| Formula | System | Functional | Remark | log₁₀ rate constant (s⁻¹) at 200 °C | log₁₀ rate constant (s⁻¹) at 300 °C | log₁₀ rate constant (s⁻¹) at 400 °C |
|---|---|---|---|---|---|---|
| outward N diffusion at Rh(111) | N adlayer at 10.6 at./nm² (6 at./cell), only the most weakly held atom starting below the surface, from its energetically preferred site within a depth of 2.15 Å to its preferred surface site | rev-vdW-DF2 + harmonic transition-state theory | not checked against measurements; the saddle leads to a state with a displaced host atom | 1.1 | 3.2 | 4.7 |